Calculated properties

Q: What does CCSD(T)//ωB97X-D3(BJ) give for the gas-phase dissociative ionization e⁻ + SiI(OMe) → SiI + OCH3⁺ (rearranged) + 2 e⁻ (remark: not checked against measurements)?
A: The thermochemical threshold energy at 0 K is 11.82 eV.

Task: estimate the transition-state theory on ωB97M-V//r2SCAN+rVV10 result for the reaction Ru(tmm)(CO)3 → Ru(tmm)(CO)2* + CO (Ru(tmm)(CO)3 = tricarbonyl(trimethylenemethane)ruthenium) at a full inhibitor layer of butyltrihydroxysilane (bound by Si(nBu)(OH)3 → SiC4H11O3* + H*; 2.8 per nm²), less one molecule per cell, on methylated a-SiO2 slab modeling SiOCH, bearing 2.8 Si-CH3 groups and 1.4 OH groups per nm² (1.45 nm² cell, gas at 10 Pa) (remark: not checked against measurements; from a constrained structure, not a true saddle; one patch of a glass that a learned potential made; the slab may have a lower form; with estimated vibrations).
Answer: log10 of the rate constant of the reaction from the adsorbed state in s⁻¹ (250 °C) -5.5

Task: estimate the r2SCAN result for a Zn atom (bonded to 4 O; 3.81 Å from the defect) at an O vacancy (charge +2; the missing O was bonded to 1 Ga and 2 Zn; nearest metals Zn at 2.0 Å, Zn at 2.0 Å, Ga at 2.6 Å, Ga at 2.9 Å and In at 3.7 Å) in InGaZnO4 in the amorphous phase (remark: not checked against measurements; a learned potential made the glass; includes a lasting rearrangement of the glass; without the cell's charged background, about 0.2 eV higher per unit of positive charge; with the core hole its sign may differ).
Answer: initial-state Zn 1s binding-energy shift (relative to its element's mean in the defect-free film) 0.25 eV and initial-state Zn 1s binding-energy shift (relative to the same atom without the defect) -0.26 eV

Task: estimate the rev-vdW-DF2 result for the reaction TaCp2* → Ta(Cp)* + (Cp)* on Si-terminated TaSi2(10-12) (remark: this method missed its lab check; the surface itself rearranges; the barrier may be far too high, as the path may not begin at the reactant's lowest pose).
Answer: activation barrier from the adsorbed reactant 0.37 eV

Q: What does transition-state theory with Eckart tunneling on ωB97M-V//ωB97X-D3(BJ) give for SiHCl3 + SiH4 → SiH3SiHCl2 + HCl (silylation, gas phase) (remark: not checked against measurements)?
A: The log10 of the reaction probability per collision (100 °C, high-pressure limit) is -39.3, the log10 of the reaction probability per collision (200 °C, high-pressure limit) is -31.7, the log10 of the reaction probability per collision (300 °C, high-pressure limit) is -26.7 and the log10 of the reaction probability per collision (400 °C, high-pressure limit) is -23.2.

Task: estimate the r2SCAN-D4//ωB97X-D3(BJ) result for gaseous FeF (name: iron monofluoride) (remark: not checked against measurements; a ground state's spin is unsure).
Answer: vertical ionization energy 8.44 eV, adiabatic ionization energy 8.31 eV, vertical electron affinity 1.38 eV and adiabatic electron affinity 1.39 eV

Q: What does rev-vdW-DF2 give for AlH2(EtCp) adsorbed on Al/Ir-terminated IrAl(110) (remark: this method missed its lab check; a bond is so stretched that an adsorbate may be little more than its pieces; a pose with a barely broken bond is lower; some starts fell apart, so it may be short-lived)?
A: The adsorption energy (negative if bound) is -3.37 eV and the formation energy (against Al(s), CH4(g) and H2(g)) is 4.35 eV.

Task: estimate the PBE0-D3(BJ)//ωB97X-D3(BJ) result for the gas-phase dissociative ionization e⁻ + borazine → H5B3N3 (SMILES [B]1NBNBN1) + H⁺ + 2 e⁻ (remark: not checked against measurements).
Answer: thermochemical threshold energy at 0 K 18.05 eV

Q: What does DD-RSH-CAM give for Ag on Al's site in InAl3P4 (P-43m) (an ordered alloy)?
A: The emission width at 300 K (electron capture at charge -1) is 0.24 eV.

Task: estimate the ωB97M-V//ωB97X-D3(BJ) result for the gas-phase reaction Al(CH3)3 + SiH(NH2)3 → AlH(CH3)2 + Si(CH3)(NH2)3 (second reactant: a molecular model of a hydride on nitride; surface modeled: silicon nitride) (remark: not checked against measurements; another of the model's groups binds in the highest saddle, which may lie too low).
Answer: activation enthalpy at 298 K (from separated reactants, singlet path) 36.1 kJ/mol

Task: estimate the r2SCAN-D4//ωB97X-D3(BJ) result for H⁻ formation from gaseous SnH3(SH) by electron-induced ion-pair dissociation, leaving SnH2(SH)⁺ (remark: not checked against measurements).
Answer: thermochemical threshold energy at 0 K 9.67 eV

Task: estimate the RPBE//rev-vdW-DF2 result for Al(CH3)ClF* dissociation to AlClF* + CH3* on Al3Ta(110)-Al (remark: this method puts whole depositions too far uphill).
Answer: reaction energy (each species adsorbed separately) 0.61 eV

Q: What does RPBE//rev-vdW-DF2 give for the surface reaction CH3CHCH_ads → CH3CCH_ads + H_ads on Al3Sc(111), Al/Sc termination (remark: not checked against measurements)?
A: The reaction energy (each species adsorbed separately) is -0.11 eV.

Q: What does a collision-limit estimate on CCSD(T)//PBE0-D3(BJ) give for the gas-phase reaction CoCp(C2H4)2 → CoCp(C2H4) + C2H4 (remark: not checked against measurements; a large T1 diagnostic)?
A: The log10 of an upper bound on the high-pressure rate constant in s⁻¹ (200 °C) is 6.4, the log10 of an upper bound on the high-pressure rate constant in s⁻¹ (300 °C) is 8.6 and the log10 of an upper bound on the high-pressure rate constant in s⁻¹ (400 °C) is 10.1.

Q: What does TASK give for oxygen vacancy with 2 incorporated fluorine atoms near the interface of monoclinic HfO2(001) on amorphous SiO2 (0.2 Å into the monoclinic HfO2 from interface 1) (remark: one site in one model; shallow levels aren't counted; includes a wider rearrangement of the stack)?
A: The stable charge with the Fermi level at the VBM of monoclinic HfO2 is 0.00 e and the stable charge with the Fermi level at the CBM of monoclinic HfO2 is -2 e.

Task: estimate the ωB97X-D3(BJ) result for the gas-phase abstraction TS connecting the reactants SiCl4 + SiH3 to the products SiCl3 + SiH3Cl (doublet path).
Answer: magnitude of the imaginary frequency 443 cm-1, Si-Si distance (additional bond between the two reactants) 4.68 Å, Si-Si Mayer bond order (additional bond between the two reactants) 0.15, total Hirshfeld charge on the first reactant's atoms -0.09 e and net spin population on the first reactant's atoms 0.56